| Formula | Space group | System | Functional | Remark | EA [eV] |
|---|---|---|---|---|---|
| V$_{2}$Pt$_{3}$S$_{3}$Se$_{7}$ | No. 8 | 2D form, 1-layer slab | r2SCAN+D3(BJ)-ATM | doubtful | 5.09 |
| (0 1 0)-oriented LaBiO$_{3}$ surface | No. 14 | thickness t = 12.7 Å | HISS+SOC | doubtful: the cells may differ in a second way, such as a distortion that only some of them made, so their differences needn't come from the stated change | 2.12 |
| Cd₅SSeTe₃(010) | Cm, #8 | 4.4-Å-thick slab | TM | - | 3.46 |
| PbZnSeTe | No. 156 | 2D form, thickness of 3 layers | r2SCAN+D3(BJ) | doubtful | 4.49 |
| (1 1 0)-oriented CaIrO3-type MgGeO$_{3}$ surface | - | thickness t = 5.4 Å | HSE06 | - | 3.12 |
| Be2SnGeP4 | I-4 | (100) surface, 13.2 Å film | vdW-DF2 | doubtful: the cells may differ in a second way, such as a distortion that only some of them made, so their differences needn't come from the stated change | 5.15 |
| (1 0 0)-oriented Cu$_{2}$InAlSe$_{4}$ surface | No. 121 | thickness t = 11.3 Å | HSE06 | - | 3.94 |
| SrCa5Se6 | C2/m | (010) surface, 6.3 Å film | PBEsol | - | 2.95 |
| Ga$_{3}$SeS$_{2}$ | No. 8 | 2D form, 1-layer slab | HSE06+D3(BJ) | doubtful | 3.29 |
| (1 1 0)-oriented Zn$_{2}$SeTe surface | No. 122 | thickness t = 14.5 Å | r2SCAN+rVV10 | - | 3.54 |
| rhombohedral As$_{2}$Te$_{3}$ | - | 2D form, thickness of 3 layers | PBEsol+D3 | - | 4.31 |
| (10-10)-oriented Rb$_{2}$NaP surface | No. 194 | thickness t = 13.7 Å | sX-LDA | - | 2.46 |
| (0 1 0)-oriented Pb$_{3}$TeO$_{4}$I$_{2}$ surface | No. 38 | thickness t = 8.6 Å | HISS+SOC | - | 4.84 |
| ThNI | - | Br substitutional on I (Br$_\text{I}$) in a sheet, 12.5% Br substitution | r2SCAN | - | 3.05 |
| (1 1 0)-oriented MgZrNi$_{2}$Bi$_{2}$ surface | No. 122 | thickness t = 4.4 Å | LDA | - | 3.90 |
| InAl3As3Sb | P3m1 | (11-20) surface, 4.2 Å film | PBEsol | - | 3.75 |
| (1 0 0)-oriented Na$_{2}$AgAsS$_{4}$ surface | No. 82 | thickness t = 3.5 Å | r2SCAN | - | 3.74 |
| Zr$_{2}$SSe$_{3}$ | No. 31 | 2D form, thickness of 2 layers | r2SCAN+D3(BJ) | doubtful | 5.18 |
| Ba2Cu2O3 | C2/m | (100) surface, 6.5 Å film | PBEsol | - | 1.77 |
| In$_{2}$Ga$_{2}$SSe$_{3}$ | No. 6 | 2D form, 1-layer slab | r2SCAN | doubtful | 4.21 |
| (0 1 0)-oriented CsKC$_{2}$ surface | No. 62 | thickness t = 11.7 Å | r2SCAN+SOC | - | 0.45 |
| (1 1 0)-oriented In$_{2}$PBi surface | No. 122 | thickness t = 8.9 Å | HSE06 | - | 3.71 |
| (1 1 0)-oriented CsRbAu$_{2}$ surface | No. 38 | thickness t = 12.1 Å | r2SCAN | - | 2.08 |
| (0 1 0)-oriented Mg$_{2}$Cd$_{2}$STe$_{3}$ surface | No. 8 | thickness t = 6.7 Å | HISS | - | 3.23 |